Computed values

Compound & Space group & Case & Theory & Result \\
\hline
KCuSc2S4 & R3m & - & r²SCAN+rVV10 & ρ 3.29 g/cm^3; decomposition energy (negative if stable) 18 meV per atom; cohesive energy 4.99 eV atom⁻¹ \\
CoNiSi & Pmc21 & - & r2SCAN & maximum magnetic moment on an individual atom 1.13 Bohr magnetons; magnetization 0.00 T; absolute spin polarisation at the Fermi level 0.00 %; energy change from FM to the most stable non-FM ordering -7 meV per magnetic atom \\
BiNb2S4 & Imm2 & - & r²SCAN+rVV10 & ρ 5.88 g/cm^3; decomposition energy (negative if stable) 52 meV per atom; cohesive energy 5.11 eV atom⁻¹; density of states at the Fermi level 0.26 per eV per atom \\
Cs3RbLi3Te3 & P4/nmm & - & PBEsol & elastic shear modulus 7 GPa; Young's modulus 17 GPa \\
MgOsB2 & Pnma & (012)-oriented surface & r2SCAN & specific surface energy 2.00 J/m^2 \\
Al15Sn8SbO32 & P1 & - & r²SCANh & enthalpy of formation -2.57 eV atom⁻¹ \\
La4Os12Ir3As49 & R-3 & - & r2SCAN & elastic shear modulus 90 GPa; Young's modulus 222 GPa \\
TlSbO2 & C2/c & - & r2SCAN & theoretical bandgap 1.70 eV \\
Ba4Ge2Te3 & F-43m & - & r²SCAN+rVV10 & ρ 4.80 g/cm^3; decomposition energy (negative if stable) 300 meV per atom; cohesive energy 4.05 eV atom⁻¹ \\
HfNiSb & P6_3/mmc & spin-unpolarized & r2SCAN & enthalpy of formation -0.58 eV atom⁻¹ \\
BiMg2AlMo6O24 & Pc & - & HSE06 & theoretical bandgap 3.12 eV \\
CuV4O10 & C2/m & - & r2SCAN & ρ 3.94 g/cm^3; decomposition energy (negative if stable) 7 meV per atom; cohesive energy 5.73 eV atom⁻¹; density of states at the Fermi level 0.18 per eV per atom \\
K4Bi3SbO12 & P-1 & - & HSE06 & theoretical band-gap energy (incl. SOC) 2.83 eV \\
Ba2Cu5Si2 & Cmcm & - & r2SCAN & ρ 5.52 g/cm^3; decomposition energy (negative if stable) 34 meV per atom; cohesive energy 3.88 eV atom⁻¹; density of states at the Fermi level 0.32 per eV per atom \\
VAlB4 & Cmcm & point defect H_i & r2SCAN & M_tot(host cell + one H atom) − M_tot(host cell) 0.16 Bohr magnetons \\
ScTi3Ni3Pt9 & C2/m & - & r2SCAN & ρ 15.25 g/cm^3; decomposition energy (negative if stable) 38 meV per atom; cohesive energy 6.07 eV atom⁻¹; density of states at the Fermi level 0.41 per eV per atom \\
Sr16PtTe15O64 & P2 & - & r2SCAN & volume 15.4 Å^3/atom \\
CrZr6Br12 & R-3 & (0001)-oriented surface, spin-unpolarized & r2SCAN & specific surface energy 0.09 J/m^2 \\
NaBa3PS3Br4 & P6_3 & - & r²SCAN+rVV10 & elastic shear modulus 4 GPa; Young's modulus 12 GPa \\
Na2Cd3SnO6 & C2/m & - & r2SCAN & volume 12.5 Å^3/atom \\
W4As3S8 & P-3 & - & HSE06 & theoretical bandgap 1.26 eV \\
Sn2Se3 & R-3m & - & r²SCAN+rVV10 & elastic shear modulus 16 GPa; Young's modulus 41 GPa \\
Sr2YS3 & P63/mmc & - & r²SCAN+rVV10 & maximum magnetic moment on an individual atom 0.22 Bohr magnetons; magnetization 0.00 T; energy change from FM to the most stable non-FM ordering -13 meV per magnetic atom \\
CaSc2Pt3 & P4/mmm & neutral Ca vacancy & r2SCAN & vacancy formation energy of the least electronegative element 2.09 eV; total magnetic moment difference (cell with one vacancy minus perfect cell) 0.00 Bohr magnetons \\